DFT results

amorphous InGaZnO4, O atom (bonded to 2 In, 1 Ga and 1 Zn; to 1 In, 1 Ga and 1 Zn without the defect; 3.89 Å from the defect) at an O vacancy (charge +2; the missing O was bonded to 2 Ga and 1 Zn; nearest metals Ga at 2.1 Å, Zn at 2.2 Å, Ga at 2.6 Å, Zn at 3.0 Å and In at 3.2 Å) / r2SCAN meta-GGA (remark: such values missed their lab check; a learned potential made the glass) / electric quadrupole coupling constant C_Q of the O-17 nucleus: -3.83 MHz / asymmetry parameter of the nuclear quadrupole interaction: 0.76